Computed values

Calculations on a neutral missing aluminum atom (site 1 of 2) in BaPbAl4Te8 (P422) (28-atom cell, from the pure elements) with GGA-PBE yield a formation energy of 3.49 eV.
Calculations on a neutral missing oxygen atom (6-fold site) in ordered Ba0.5Sr0.5TiO3 (I4mm) (40-atom cell, from the pure elements) with optB88-vdW (remark: doubtful: it includes the strain energy of another functional's geometry) yield a formation energy of 5.61 eV.